DFT results

compound	symmetry	method	calculated lowest direct band-gap energy E_dir [eV]
orthorhombic ScGeNO2	No. 74	mBJ	2.422
tetragonal AlPSe4	No. 82	PBEsol	1.506